When indium replacing hafnium neighboring niobium replacing hafnium in monoclinic HfO2 (space group P21/c) (charge +1, spin 1/2, about C1 symmetry, nucleus: Nb with 7 O at 1.88 to 2.26 Å, part of the defect, 3.75 Å from the atom with the most spin) is calculated with r2SCAN on HSE06 geometries (remark: transition-metal guests' couplings missed their lab check; in a test radical the isotropic part was over 25% off the all-electron value), the ⁹³Nb isotropic hyperfine coupling constant is -1.00 MHz and the dipolar ⁹³Nb hyperfine coupling T (A∥ = A_iso + 2T) is 0.11 MHz.
When aqueous HF/H3O⁺ cleavage of the Si-H bond in SiH3-H (3 further explicit waters, etchant at 1 mol/L, its parts already together, direct path with no adduct) is calculated with LC-ωPBE-D3(BJ)/SMD//B3LYP-D4 (remark: this method missed its lab check; the change with temperature is unreliable), the decadic logarithm of the Eyring–Polanyi rate per bond in s⁻¹ at 80 °C with the pre-formed etchant complex at 1 mol dm⁻³ is -2.9.
We ran optB88-vdW//rev-vdW-DF2 on the reaction H2* → 2 H* on Si-terminated Mo3Si(110) precovered with 17.7 H per nm² (1.35 nm² cell) (remark: the same calculation in rev-vdW-DF2 missed its lab check on clean surfaces' barriers; the layer rearranges into a higher form than its reference, and a lower one may exist; an adsorbed state may be short-lived; the search may have missed a lower arrangement of the layer) and found that its Ea of the reverse step, with the products adsorbed apart as the reference is 0.39 eV.
When the etch step (*Ge)GeCl3 + Br(g) → *Ge• + GeBrCl3(g) (Br• breaking the last Ge-Ge back bond; once the site has reacted with 2 Cl2) on Ge(100)-(2×1), with one Cl on each dimer atom (1.28 nm² cell) is calculated with r2SCAN+rVV10 (remark: includes the strain of a crowded layer), the r(Ge-Br) at the TS, bond formed is 2.96 Å, the Ge-Ge interatomic distance at the saddle point, a bond the reaction breaks is 2.66 Å and the lower-bound estimate of the imaginary harmonic frequency at the transition state is 148 cm^-1.
When the Langmuir–Hinshelwood step cyclo[CCCHCH(O)CHCH](a) + O(a) → cyclo[CCCHCCH(O)CH](a) + OH(a) over Ir(100) is calculated with rev-vdW-DF2 (remark: not checked against measurements), the energy change of the surface reaction, each species adsorbed on its own is 0.91 eV.
When diffusion of interstitial manganese in cubic ZrC (space group Fm-3m) is calculated with RPBE on r2SCAN geometries (remark: not checked against measurements), the activation energy for migration in three dimensions is 1.02 eV and the formation energy of the highest transition state for Mn migration, referenced to bulk Mn is 6.58 eV.
When cleavage through a sheet of Mo on Ru sites in the (0001) plane of hexagonal Ru (space group P63/mmc) (3.95 Mo per nm² or 1 per 4 primitive cells of the plane, neutral cell, cut between atomic planes 2.13 Å apart) is calculated with PBEsol on rescaled r2SCAN geometries (remark: not checked against measurements), the W_sep(with Mo) − W_sep(pure) per Mo atom for rigid cleavage is 0.05 eV, the maximum traction under rigid separation (estimated at the r2SCAN peak-traction opening) is 42.0 GPa and the estimated change in peak cohesive stress (σ_max − σ_max,pure)/σ_max,pure at the r2SCAN peak-traction opening is -0.2 %.
We ran DFT-r2SCAN on an O atom (bonded to 3 In; 3.27 Å from the defect) (the lower in shift of 2 such) at interstitial H (charge -1; as a hydroxyl; nearest metals In at 2.7 Å, In at 2.8 Å, In at 2.9 Å, In at 3.2 Å and In at 3.7 Å) in In2O3 in the amorphous phase (remark: not checked against measurements; a learned potential made the glass; metals trap two of the electrons, and in HSE06 such forms are almost never as stable as charge +1; without the cell's charged background, about 0.2 eV higher per unit of positive charge; with the core hole its sign may differ) and found that its O 1s binding energy shift without final-state effects, relative to the O average in the defect-free film is -0.24 eV and its O 1s BE shift (initial state only, same atom, defective minus pristine) is 0.01 eV.
We ran RPBE//r2SCAN+rVV10 on the ligand transfer O* + PF5 → O-PF4* + F*, which hands F to a top Zn atom (originally bonded to 3 O) on clean wurtzite ZnO(10-10) surface (1.34 nm² cell) (remark: not checked against measurements) and found that its intrinsic activation energy (relative to the adsorbed reactant) is 0.27 eV, its transition-state energy vs. reactants at infinite separation is -0.34 eV and its Ea,rev is 0.51 eV.
When gaseous SiH(NSi2H6) (name: (disilylamido)hydridosilicon) is calculated with binary-encounter-Bethe (BEB) theory on G0W0 levels//ωB97X-D3(BJ) (remark: not checked against measurements), the total ionisation cross section σ_ion for 70 eV electrons is 14.7 Å², the total ionisation cross section σ_ion for 100 eV electrons is 13.7 Å², the total ionisation cross section σ_ion for 200 eV electrons is 10.2 Å², the total ionisation cross section σ_ion for 500 eV electrons is 5.71 Å² and the total ionisation cross section σ_ion for 1000 eV electrons is 3.39 Å².
We ran DFT-PBEsol on the band of the O-H stretch of hydrogen-bonded OH bonded to two Zn (one mode per cell) at the reacting site before the step O-H* + O-AlCl2* → (O)2AlCl* + HCl (earlier: AlCl3 monomer binds at O-H and loses Cl as HCl) on amorphous InGaZnO4 with 6.9 OH/nm² (1.2 nm² cell) (remark: not checked against measurements; one small patch, and a learned potential made the glass; other bonds also changed, which the equation doesn't show; rough, from few k-points) and found that its total in-plane IR intensity per cell (both components added) is 400 km/mol.
When the reaction Al(CH3CH(CH2)CH3)3* → Al(CH3CH(CH2)CH3)2* + CH3CH(CH2)CH3* on Al/Cu-terminated η2-CuAl(001) (axes b < c < a) is calculated with harmonic transition-state theory on RPBE//rev-vdW-DF2, the base-10 logarithm of the per-site reverse rate constant in s⁻¹ at 300 °C and unit coverages is 4.8 and the log₁₀ of the surface reaction probability per collision from the gas phase at 300 °C is -11.4.